Crystal; Space group; Method; Theoretical energy by which the lowest direct gap exceeds the band gap with the DD-RSH-CAM functional [eV]
Be4SeTe3; P-4m2; DD-RSH-CAM with spin-orbit coupling; 0.00
BaSi2-type barium digermanide; -; DD-RSH-CAM with spin-orbit coupling; 0.12
Ge2TeS2; Cc; DD-RSH-CAM with spin-orbit coupling; 0.41
sulvanite-type copper niobium sulfide; -; DD-RSH-CAM with spin-orbit coupling; 0.55
Cu2HgSiSe3S; Cm; DD-RSH-CAM with spin-orbit coupling; 0.00
In2Te6Zn3; R3; DD-RSH-CAM with spin-orbit coupling; 0.00
NaO6RbTa2; Amm2; DD-RSH-CAM with spin-orbit coupling; 0.31
AgAlMg2Te4; I-4; DD-RSH-CAM with spin-orbit coupling; 0.00